Computed values

We ran DD-RSH-CAM on a ruthenium interstitial defect (Ru_i) in α-NbO2 in I41/a (remark: this charge state isn't settled) and found that its Ru–O nearest-neighbour bond length for charge +6 is 1.95 Å, its Ru–O nearest-neighbour bond length for charge +4 is 2.02 Å, its Ru–O nearest-neighbour bond length for charge +2 is 2.00 Å and its Ru–O nearest-neighbour bond length for charge 0 is 1.98 Å.